Computed values

PBEsol run on a 4-atom W cluster on bare RuAl(110), lowest heaped or upright form finished: shortest W-W internuclear distance in the cluster = 2.37 Å, nearest-neighbor distance to a surface Ru atom = 2.42 Å, sum of the Bader charges of the cluster atoms = 0.00 e, total Hirshfeld spin moment of the cluster = 0.0 Bohr magnetons, cluster–support adhesion energy, E_adh (gas-phase cluster fixed in the adsorbed geometry as reference, positive for binding) = 12.99 eV
r²SCAN+rVV10 run on tungsten cluster (4 atoms) on SiO2 (α-cristobalite, (101) surface, 4.9 Si-H per nm²), energetically preferred 3D or upright adsorption geometry finished: shortest W-W internuclear distance in the cluster = 2.27 Å, nearest-neighbor distance to a surface O atom = 2.33 Å, sum of the Bader charges of the cluster atoms = 0.21 e, total Hirshfeld spin moment of the cluster = 0.1 Bohr magnetons, cluster–support adhesion energy, E_adh (gas-phase cluster fixed in the adsorbed geometry as reference, positive for binding) = 1.35 eV